r2SCAN run on Mg6MnS8 (Fm-3m, cubic) finished: mean Mn spin moment together with the spin it induces in its surroundings = 3 Bohr magnetons
r2SCAN run on IrSbSe (P21/c) finished: K/G = 1.71, speed of sound (longitudinal) = 4.83 km s⁻¹, sound velocity vT (shear mode) = 2.77 km s⁻¹, vm = 3.07 km s⁻¹, T_Debye = 332 K, κL,min = 0.76 W/(m K)
HSE06 run on Tl2UZr2Se6 (C2/m, monoclinic) finished: calculated electronic band gap = 0.0 eV
r2SCAN run on YPdSn (P-62m) (remark: metallic, and in good metals electrons carry most of the heat) finished: κe (Wiedemann–Franz, 300 K) = 25 W/(m K), K/G = 2.52, speed of sound (longitudinal) = 4.35 km s⁻¹, sound velocity vT (shear mode) = 2.22 km s⁻¹, vm = 2.49 km s⁻¹, T_Debye = 264 K, κL,min = 0.62 W/(m K)
r2SCAN+rVV10 run on C6H12CaO14P2 (P-1, triclinic) finished: hole effective mass at 8° from the b axis = 17 m_e, effective mass of holes at 10° to the bc-plane normal = 27 m_e
r2SCAN+rVV10 run on AuSbSe (Pmn21) finished: gold 5d density of states at the Fermi energy per eV per gold atom = 0.091, antimony 5s density of states at the Fermi energy per eV per antimony atom = 0.023, antimony 5p density of states at the Fermi energy per eV per antimony atom = 0.28, selenium 4p density of states at the Fermi energy per eV per selenium atom = 0.12
r2SCAN+U+rVV10 run on CsMgMnBr5 (C2/c, monoclinic) finished: electron effective mass for density of states calculations = 0.55 m_e, Nc at 300 K = 1e+19 cm^-3, spacing of the two lowest conduction bands in the spin channel of the CBM = 0.24 eV, hole effective mass mh* = 9.2 m_e, hole DOS mass mdh = 7.2 m_e, effective density of states in the valence band at 300 K = 4.8e+20 cm^-3
r2SCAN+U run on BaSr3Cu8(BO3)8 (P222, orthorhombic) finished: dNN(B–O) = 1.37 angstrom, dNN(Cu–O) = 1.93 angstrom, dNN(Sr–O) = 2.59 angstrom, dNN(Ba–O) = 2.71 angstrom
r2SCAN run on Li6IrO6 (R-3) finished: size of the O NMR quadrupolar coupling CQ = 4.88 MHz, highest ν_NQR(O) = 1.45 MHz
r2SCAN run on Li3Er2ScSe6 (C2/m) finished: electron effective mass me* along the b direction = 0.46 m_e, electron m* at 10° relative to the a axis = 0.50 m_e, electron effective mass at 10° from the normal to the ab plane = 0.70 m_e
r2SCAN+rVV10 run on KCaAsS4 (P21/m) finished: heat of formation = -1.2 eV atom⁻¹
r2SCAN run on V2Mo3Cr (Cmmm, orthorhombic) finished: dNN(Mo–Cr) = 2.61 angstrom, dNN(V–Mo) = 2.63 angstrom
r2SCAN shifted to the HSE06 gap run on Lu3Ga5O12 (Ia-3d) finished: direct absorption onset at α = 10 μm⁻¹ = 6.07 eV, direct contribution to the absorption coefficient at 589 nm = 0.00 per μm, ideal PCE at 0.5 μm absorber thickness (direct transitions only) = 0.0 %
HSE06 run on SrBiRhO6 (P-31c, trigonal) finished: calculated electronic band gap = 0.9 eV
r2SCAN run on gallium(III) nitride (P42/mnm, tetragonal) finished: average electron effective mass = 0.20 m_e; vs experiment: GaN (wurtzite): electron mass = 0.2 m_e (Gamma valley)
r2SCAN run on LaIr2Al3 (Cmcm, orthorhombic) finished: bandwidth of hyperbolic dispersion = 0.00 eV, mean ε2 over 800–2500 nm (interband only, no Drude term) = 38